Calculated properties

At the r2SCAN level, an O atom (bonded to 2 In and 2 Zn at 1.97 to 2.21 Å) in amorphous InGaZnO4 (cooled at 270 K/ps) (defect-free, quenched sample 4) (remark: such values missed their lab check; a learned potential made the glass) shows a quadrupole coupling C_Q of ¹⁷O of 2.87 MHz and a field-gradient asymmetry η of 0.60.
At the r2SCAN level, an O atom (bonded to 3 Ga; 2.82 Å from the defect) at an O vacancy holding two H (charge 0; as two H on metals; the missing O was bonded to 2 In and 1 Ga; nearest metals Ga at 1.9 Å, In at 2.1 Å, In at 2.2 Å, Ga at 3.6 Å and In at 3.7 Å) in amorphous indium-gallium oxide (1:1 In:Ga) (remark: such values missed their lab check; a learned potential made the glass) shows a quadrupole coupling C_Q of ¹⁷O of 6.39 MHz and a field-gradient asymmetry η of 0.49.
At the LAK on r²SCAN geometries level, an O atom (bonded to 4 In; to 3 In without the defect; 3.65 Å from the defect) at interstitial H (charge -1; as a hydroxyl; nearest metals Ga at 2.5 Å, In at 2.6 Å, In at 2.9 Å, Ga at 3.0 Å and In at 3.1 Å) in amorphous indium-gallium oxide (3:1 In:Ga) (remark: such values missed their lab check; a learned potential made the glass; metals trap two of the electrons, and in HSE06 such forms are almost never as stable as charge +1) shows a quadrupole coupling C_Q of ¹⁷O of 4.12 MHz.
According to LAK on r²SCAN geometries, an O atom (bonded to 2 Ga and 1 Zn; 2.65 Å from the defect) at interstitial H (charge -1; as a hydroxyl; nearest metals Ga at 2.5 Å, Zn at 2.6 Å, Zn at 2.6 Å, In at 2.6 Å and Zn at 2.7 Å) in amorphous indium gallium zinc oxide with an atomic ratio of In:Ga:Zn = 1:1:4 (remark: such values missed their lab check; a learned potential made the glass; it may ionize in a larger cell; metals trap two of the electrons, and in HSE06 such forms are almost never as stable as charge +1) has a quadrupole coupling C_Q of ¹⁷O of 5.01 MHz.
At the HSE06 on r²SCAN geometries level, an O atom (neighbours Zn at 1.96 Å (which has 4 O), Zn at 1.99 Å (4 O), In at 2.05 Å (5 O); 3.53 Å from the defect) at an O vacancy (charge 0; the missing O was bonded to 2 In and 1 Ga; nearest metals Ga at 1.5 Å, In at 1.8 Å, Zn at 3.2 Å, In at 3.3 Å and Zn at 3.4 Å) in amorphous indium gallium zinc oxide with an atomic ratio of In:Ga:Zn = 5:1:6 (remark: such values missed their lab check; a learned potential made the glass; includes a lasting rearrangement of the glass; the sign means little, as η is near 1) shows a quadrupole coupling C_Q of ¹⁷O of -4.20 MHz and a field-gradient asymmetry η of 0.91.
According to r2SCAN, an O atom (bonded to 3 In at 2.01 to 2.10 Å) in In2O3 in the amorphous phase (defect-free, quenched sample 1) (remark: such values missed their lab check; a learned potential made the glass) has a quadrupole coupling C_Q of ¹⁷O of 6.40 MHz and a field-gradient asymmetry η of 0.12.
According to LAK on r²SCAN geometries, an O atom (bonded to 2 In and 2 Ga; 3.36 Å from the defect) at an O vacancy holding one H (charge +1; as H on metal; the missing O was bonded to 2 In and 2 Ga; nearest metals Ga at 1.8 Å, Ga at 2.0 Å, In at 2.3 Å, In at 2.4 Å and Ga at 3.4 Å) in amorphous indium gallium zinc oxide with an atomic ratio of In:Ga:Zn = 4:1:1 (remark: such values missed their lab check; a learned potential made the glass) has a quadrupole coupling C_Q of ¹⁷O of 4.30 MHz.
According to HSE06 on r²SCAN geometries, an O atom (bonded to 2 In and 2 Zn; 2.64 Å from the defect) at an O vacancy (charge 0; the missing O was bonded to 3 In and 1 Zn; nearest metals In at 1.8 Å, Zn at 1.8 Å, In at 2.2 Å, In at 2.9 Å and Zn at 3.7 Å) in amorphous indium gallium zinc oxide with an atomic ratio of In:Ga:Zn = 1:1:2 (remark: such values missed their lab check; a learned potential made the glass) has a quadrupole coupling C_Q of ¹⁷O of 2.33 MHz.